First-principles data

- CaNiO3 in #186: r2SCAN+U shifted to the HSE06 gap direct-transition absorption onset at α = 1 × 10⁴ cm⁻¹ 3.47 eV, calculated energy difference ΔE (absorption onset minus band gap) 0.53 eV, direct-transition absorption onset at α = 10 × 10⁴ cm⁻¹ 3.67 eV, direct optical absorption coefficient α at λ = 589 nm 0.00 per μm, limiting efficiency of a 0.5-micrometre-thick solar cell based on the direct absorption spectrum 1.4 %
- SCOC in #139: r2SCAN shifted to the HSE06 gap direct-transition absorption onset at α = 1 × 10⁴ cm⁻¹ 3.54 eV, calculated energy difference ΔE (absorption onset minus band gap) 0.82 eV, direct-transition absorption onset at α = 10 × 10⁴ cm⁻¹ 3.58 eV, direct optical absorption coefficient α at λ = 589 nm 0.00 per μm, limiting efficiency of a 0.5-micrometre-thick solar cell based on the direct absorption spectrum 0.8 %
- CsMo2O2(PO4)(P2O7) in #13: r2SCAN+U shifted to the HSE06 gap direct-transition absorption onset at α = 1 × 10⁴ cm⁻¹ 3.19 eV, calculated energy difference ΔE (absorption onset minus band gap) 0.07 eV, direct-transition absorption onset at α = 10 × 10⁴ cm⁻¹ 4.60 eV, direct optical absorption coefficient α at λ = 589 nm 0.00 per μm, limiting efficiency of a 0.5-micrometre-thick solar cell based on the direct absorption spectrum 2.0 %
- Cs2GaH3P4O14 in #14: r2SCAN shifted to the HSE06 gap direct-transition absorption onset at α = 1 × 10⁴ cm⁻¹ 7.83 eV, calculated energy difference ΔE (absorption onset minus band gap) 0.74 eV, direct-transition absorption onset at α = 10 × 10⁴ cm⁻¹ 8.79 eV, direct optical absorption coefficient α at λ = 589 nm 0.00 per μm, limiting efficiency of a 0.5-micrometre-thick solar cell based on the direct absorption spectrum 0.0 %
- Rb3Mo2Br9 in #194: r2SCAN+U+rVV10 shifted to the HSE06 gap direct-transition absorption onset at α = 1 × 10⁴ cm⁻¹ 3.56 eV, calculated energy difference ΔE (absorption onset minus band gap) 0.31 eV, direct-transition absorption onset at α = 10 × 10⁴ cm⁻¹ 4.20 eV, direct optical absorption coefficient α at λ = 589 nm 0.00 per μm, limiting efficiency of a 0.5-micrometre-thick solar cell based on the direct absorption spectrum 1.1 %
- Ba2Ge5N8 in #31: r2SCAN shifted to the HSE06 gap direct-transition absorption onset at α = 1 × 10⁴ cm⁻¹ 3.81 eV, calculated energy difference ΔE (absorption onset minus band gap) 0.41 eV, direct-transition absorption onset at α = 10 × 10⁴ cm⁻¹ 4.75 eV, direct optical absorption coefficient α at λ = 589 nm 0.00 per μm, limiting efficiency of a 0.5-micrometre-thick solar cell based on the direct absorption spectrum 0.8 %
- K4P4O8N4H4·4H2O in #14: r2SCAN shifted to the HSE06 gap direct-transition absorption onset at α = 1 × 10⁴ cm⁻¹ 7.68 eV, calculated energy difference ΔE (absorption onset minus band gap) 1.68 eV, direct-transition absorption onset at α = 10 × 10⁴ cm⁻¹ 8.29 eV, direct optical absorption coefficient α at λ = 589 nm 0.00 per μm, limiting efficiency of a 0.5-micrometre-thick solar cell based on the direct absorption spectrum 0.0 %
- ordered Ba2.25Ca0.75MoN4 in #4: r2SCAN shifted to the HSE06 gap direct-transition absorption onset at α = 1 × 10⁴ cm⁻¹ 3.21 eV, calculated energy difference ΔE (absorption onset minus band gap) 0.17 eV, direct-transition absorption onset at α = 10 × 10⁴ cm⁻¹ 3.54 eV, direct optical absorption coefficient α at λ = 589 nm 0.00 per μm, limiting efficiency of a 0.5-micrometre-thick solar cell based on the direct absorption spectrum 2.8 %
- CaEuBr4 in #10: r2SCAN+rVV10 shifted to the HSE06 gap direct-transition absorption onset at α = 1 × 10⁴ cm⁻¹ 3.39 eV, calculated energy difference ΔE (absorption onset minus band gap) 0.06 eV, direct-transition absorption onset at α = 10 × 10⁴ cm⁻¹ 7.62 eV, direct optical absorption coefficient α at λ = 589 nm 0.00 per μm, limiting efficiency of a 0.5-micrometre-thick solar cell based on the direct absorption spectrum 1.8 %
- K3Tl3CaBr8 in R-3m: r2SCAN+rVV10 shifted to the HSE06 gap direct-transition absorption onset at α = 1 × 10⁴ cm⁻¹ 4.47 eV, calculated energy difference ΔE (absorption onset minus band gap) 0.11 eV, direct-transition absorption onset at α = 10 × 10⁴ cm⁻¹ 5.02 eV, direct optical absorption coefficient α at λ = 589 nm 0.00 per μm, limiting efficiency of a 0.5-micrometre-thick solar cell based on the direct absorption spectrum 0.0 %
- NaTlBr2 in #166: r2SCAN+rVV10 shifted to the HSE06 gap direct-transition absorption onset at α = 1 × 10⁴ cm⁻¹ 3.97 eV, calculated energy difference ΔE (absorption onset minus band gap) 0.44 eV, direct-transition absorption onset at α = 10 × 10⁴ cm⁻¹ 4.53 eV, direct optical absorption coefficient α at λ = 589 nm 0.00 per μm, limiting efficiency of a 0.5-micrometre-thick solar cell based on the direct absorption spectrum 0.1 %
- rhenium trioxyfluoride in #13: r2SCAN+rVV10 shifted to the HSE06 gap direct-transition absorption onset at α = 1 × 10⁴ cm⁻¹ 4.59 eV, calculated energy difference ΔE (absorption onset minus band gap) 0.06 eV, direct-transition absorption onset at α = 10 × 10⁴ cm⁻¹ 4.67 eV, direct optical absorption coefficient α at λ = 589 nm 0.00 per μm, limiting efficiency of a 0.5-micrometre-thick solar cell based on the direct absorption spectrum 0.0 %
- BiGa(SeO3)3 in P212121: r2SCAN shifted to the HSE06 gap direct-transition absorption onset at α = 1 × 10⁴ cm⁻¹ 5.13 eV, calculated energy difference ΔE (absorption onset minus band gap) 0.06 eV, direct-transition absorption onset at α = 10 × 10⁴ cm⁻¹ 5.38 eV, direct optical absorption coefficient α at λ = 589 nm 0.00 per μm, limiting efficiency of a 0.5-micrometre-thick solar cell based on the direct absorption spectrum 0.0 %
- Li2CaNpF8 in #5: r2SCAN shifted to the HSE06 gap direct-transition absorption onset at α = 1 × 10⁴ cm⁻¹ 4.40 eV, calculated energy difference ΔE (absorption onset minus band gap) 0.32 eV, direct-transition absorption onset at α = 10 × 10⁴ cm⁻¹ 7.14 eV, direct optical absorption coefficient α at λ = 589 nm 0.00 per μm, limiting efficiency of a 0.5-micrometre-thick solar cell based on the direct absorption spectrum 0.0 %
- K3PrDy2O6 in #12: r2SCAN shifted to the HSE06 gap (remark: 4f levels left out) direct-transition absorption onset at α = 1 × 10⁴ cm⁻¹ 5.43 eV, calculated energy difference ΔE (absorption onset minus band gap) 0.12 eV, direct-transition absorption onset at α = 10 × 10⁴ cm⁻¹ 5.62 eV, direct optical absorption coefficient α at λ = 589 nm 0.00 per μm, limiting efficiency of a 0.5-micrometre-thick solar cell based on the direct absorption spectrum 0.0 %
- Li2FeF5 in C2/c: r2SCAN+U shifted to the HSE06 gap direct-transition absorption onset at α = 1 × 10⁴ cm⁻¹ 5.05 eV, calculated energy difference ΔE (absorption onset minus band gap) 0.09 eV, direct-transition absorption onset at α = 10 × 10⁴ cm⁻¹ 5.72 eV, direct optical absorption coefficient α at λ = 589 nm 0.00 per μm, limiting efficiency of a 0.5-micrometre-thick solar cell based on the direct absorption spectrum 0.0 %